Calculations on a Ge dangling bond (backed by two Ge and one Si) with added OH near the interface of SiO2 on relaxed Si0.25Ge0.75(001) (0.5 Å into the Si0.25Ge0.75 from interface 2) with TASK (remark: one site in one model; one charge is only metastable; a lower structure may be missing; the passivant doesn't stay bonded at the defect; the defect moves or rebonds away from this site; its rebonding leaves an atom further out short of a bond; the same calculation in HSE06 missed its lab check) yield a defect transition level (0/-2) above E<sub>V</sub> of Si<sub>0.25</sub>Ge<sub>0.75</sub> of 0.99 eV.